1. Pt2AgIn [No. 123]: r²SCAN net spin moment 0.0 μ_B/atom
2. TbAgTe2 [P-421m], (001) surface: HSE06, as a correction to r²SCAN+rVV10 (remark: 4f levels left out) IP (HSE06) 5.23 eV, depth of the HSE06 conduction band minimum below the vacuum level 3.75 eV
3. Hg8Cd15WSe16S8 [No. 1]: r²SCAN+rVV10 density ρ 6.29 g cm⁻³, E_compound − E_competing phases 125 meV/atom, cohesion energy 2.60 eV/atom, electronic DOS g(EF) 0.07 per eV per atom
4. Pr2CuGa7 [P4mm]: r²SCAN V/N 19 A^3/atom
5. NiAs-type VP [No. 194], interstitial He: PBEsol E_bind (single He interstitial) -3.93 eV, partial atomic volume of a single added He atom 7.2 Å³, net cell magnetic moment change ΔM for one added He atom 0.00 μ_B
6. orthorhombic SrNbO3, (100) facet: r²SCAN WF 2.8 eV
7. TiNi4P2 [P42/mnm]: r²SCAN E_f -0.7 eV/atom
8. K2MoO4 [No. 12]: r²SCAN electron polaron level below the CBM 2.30 eV, electron self-trapping energy 1.00 eV, depth of the self-trapped electron level on Mo 2.30 eV
9. Bi2O2S [No. 58], F substitutional on O: the study of a defect (r²SCAN, against HSE06's band edges) ΔEf of the defect at midgap under optimal growth conditions for its formation -0.33 eV
10. Ca2La2MgTi3O12 [No. 1]: DD-RSH-CAM with spin-orbit coupling computed band gap 4.9 eV
11. BaTi4(PO4)6 [No. 148], Rb substitutional on Ba: the study of a defect (r²SCAN, against HSE06's band edges, with one trapped carrier's self-interaction removed) ΔEf of the defect at midgap under optimal growth conditions for its formation 0.34 eV
12. BaYCuTe3 [Cmcm]: the study of doping limits (r²SCAN+rVV10, against HSE06's band edges) n-type Fermi-level pinning position below the conduction band edge 0.32 eV, p-type doping limit above the VBM -0.34 eV, doping limit (lesser of n-type and p-type) -0.34 eV
13. MgAl2GeN4 [No. 31], (230) facet: r²SCAN surface energy 2.1 J m-2
14. Fe2BP3O12 [No. 176]: r²SCAN+U net spin moment 0.0 μ_B/atom
15. V7Ge [No. 200], (211) facet: r²SCAN WF 4.0 eV
16. NbPt2Zn [No. 123], neutral missing Zn atom, Zn-rich growth conditions: r²SCAN defect formation enthalpy ΔHf 1.5 eV
17. TmCuW2O8 [P2/c]: HSE06 E_f -2.3 eV/atom
18. In4Se3S2 [No. 12]: HSE06 computed smallest direct band-gap energy Eg,dir 1.98 eV
19. InSnS3 [No. 162]: r²SCAN+rVV10 computed smallest direct band-gap energy Eg,dir 1.38 eV
20. Ba2Sb2S5 [No. 29]: r²SCAN+rVV10 modulus of rigidity 15 GPa, Young's modulus 39 GPa
21. Cd4GeS6 [No. 9]: r²SCAN+rVV10 modulus of rigidity 19 GPa, Young's modulus 51 GPa
22. MnFeB [No. 12], (20-1) facet: r²SCAN surface energy 2.4 J m-2
23. Pd6Hg2B [Fm-3m]: r²SCAN bulk elastic modulus 155 GPa
24. Ti4In2C [No. 141]: r²SCAN E_f -0.5 eV/atom